Calculated properties

ωB97M-V with measured sublimation enthalpies predicts that Ni(CO)4 (g) + 4 H2O2 (g) = Ni (s) + 4 CO2 (g) + 4 H2O (g) (remark: this method missed its lab check) has an enthalpy change of the reaction at 298 K of -15.21 eV.

CCSD(T) with measured sublimation enthalpies predicts that the reaction RhF6(g) + 3/2 CH3OH(g) → Rh(s) + 3/2 CO(g) + 6 HF(g) has an enthalpy change of the reaction at 298 K of -9.31 eV.

ωB97M-V with measured sublimation enthalpies and rev-vdW-DF2's formation energy of the solid predicts that the reaction Mo((CH3)3CN)2(N(CH3)2)2(g) + 5 SiHCl3(g) → MoSi2(s) + 3 SiCl4(g) + 2 CH3C(CH2)CH3(g) + 4 HCN(g) + 6 H2(g) + 3 HCl(g) (remark: this method missed its lab check) has an enthalpy change of the reaction at 298 K of 6.65 eV.

ωB97M(2) with measured sublimation enthalpies predicts that the reaction Cu(hfac)2(g) + 2 Al(CH3)3(g) → Cu(s) + 2 Al(hfac)(CH3)2(g) + 2 CH3(g) (hfac: hexafluoroacetylacetonate) (remark: the same calculation in ωB97M-V missed its lab check) has an enthalpy change of the reaction at 298 K of -1.37 eV.